Computed values

| crystal | space group | method | intraband plasma frequency [eV] | Fermi-surface rms average of v_F [×10⁵ m/s] | product of electrical resistivity ρ and carrier mean free path λ [×10⁻¹⁶ Ω m²] | minimum plasma frequency [eV] | largest intraband plasma frequency [eV] | resistivity × MFP along the best axis [×10⁻¹⁶ Ω m²] |
|---|---|---|---|---|---|---|---|---|
| CaLaCu10 | Pmmm | r2SCAN | 4.62 | 5.24 | 13.3 | 3.50 | 6.04 | 8.67 |